{"formula": "C5HfNbTa3", "sg": "Cm", "xc": "GGA-PBEsol", "density of states within about 0.4 eV of the Fermi level [states/eV per atom]": 0.641, "energy of mixing from Ta3Nb2C5 and Ta3Hf2C5 in the Cm structure [meV/atom]": 2.433}
{"formula": "SnGe2SiO8", "sg": "Pm", "xc": "MACE-MPA-0 (machine-learned potential)", "remark": "doubtful: the cell and its end members may not have kept one structure", "energy of mixing from Ge3SiO8 and Sn3SiO8 in the P2/m structure [meV/atom]": 27.40}
{"formula": "3C-carborundum(110) slab", "case": "H-terminated 15.5 Å slab", "xc": "HSE", "ionization energy [eV]": 5.69}
{"formula": "AlInN3Sc", "sg": "P3m1", "xc": "GGA-PBE", "mean electronic relative permittivity": 8.075}